compound  symmetry  method  density [g cm⁻³]  avg. NN distance r_NN [Å]  cell parameter a [Å]  c-axis lattice parameter [Å]  mean Rb-site bond distance (CN = 12) [Å]
Rb2SCl4IBr  I4mm  HSE06  3.194  2.677  7.510  10.17  3.714